formula  case  theory  remark  unrelaxed removal energy of neutral Cl (all atoms fixed) [eV]
initially clean asymmetric-dimer Si(100)-p(2×2) with HCl added to a coverage of 1.7 × 10¹⁴ cm⁻²  recoil ejection of Cl from the surface, PKA: outermost Cl with 1 Cl–Si bond to the surface, direction: outward normal, cell: 1.18 nm², temperature: 0 K  HSE06 on r2SCAN geometries  the same calculation in r2SCAN missed its lab check on differences between elements' cohesive energies  4.13
α-cristobalite SiO2(101) with 4.9 Cl per nm²  recoil ejection of Cl from the surface, kick along the outward normal to the Cl atom, which has 1 Cl-Si bond to the surface and is outermost, 1.63 nm² cell at 0 K  PBEsol on r2SCAN geometries  not checked against measurements  5.26